First-principles data

1. MoSi2-type Ti2Pd, -0.75% uniaxial strain along [100]: DFT (PBEsol) softest optical mode frequency at q = 0 (negative if unstable) 157.9 1/cm
2. HfMo2N (#65): PET-OMat-S (machine-learned potential) softest optical mode frequency at q = 0 (negative if unstable) 90.23 1/cm
3. VNbC2 (P-6m2), on the lattice of TaNbC2: MACE-MPA-0 (machine-learned potential) softest optical mode frequency at q = 0 (negative if unstable) 144.6 1/cm
4. Rb2H2Te (#15), +1.6% biaxial strain in the (100) plane, other dimensions held: DFT (r2SCAN) softest optical mode frequency at q = 0 (negative if unstable) -81.53 1/cm, average high-frequency dielectric constant 3.239, mean long-wavelength refractive index 1.800
5. AgGa2AsS2 (#119), at 1 GPa: DFT (PBEsol) softest optical mode frequency at q = 0 (negative if unstable) 40.71 1/cm
6. zinc telluride (#181): bond-order (force field) (remark: doubtful: it relaxed to a cell whose proportions differ from the given one's by over 8%) softest optical mode frequency at q = 0 (negative if unstable) 35.59 1/cm
7. Ti3Ru4Pt (#47): MACE-MPA-0 (machine-learned potential) softest optical mode frequency at q = 0 (negative if unstable) 50.20 1/cm
8. ZnSb2 (#98), on the lattice of CdSb2: PET-OMat-S (machine-learned potential) softest optical mode frequency at q = 0 (negative if unstable) 39.16 1/cm